compound  case  functional  remark  log10 of the forward rate per second at 125 °C  log10 of the forward rate per second at 400 °C
undercoordinated C atom with three Si neighbours near the interface of 4H-SiC/SiO2 on the polar faces of the 4H-SiC  0.8 Å into the 4H-SiC from interface 2, the C face, (000-1), of 4H-SiC against SiO2, total charge 0, reaction: C-F → bare C + F in a nearby bond  RPBE + transition-state theory with a kT/h prefactor  one path at one site in one model; not checked against measurements  -42.4  -19.6
three-coordinated Si defect (2 × Si, 1 × O neighbors) near the interface of Si(001) with HfO2  0.6 Å into the Si from interface 2, the lower (001) face of Si against HfO2, total charge 0, reaction: among the atoms of Si• + HF, a step that breaks Hf-F and O-Hf and forms Si-F  LC-ωPBE + transition-state theory with a kT/h prefactor  one path at one site in one model; a more direct path may be much lower; the reactants have a lower arrangement; not checked against measurements  5.3  8.7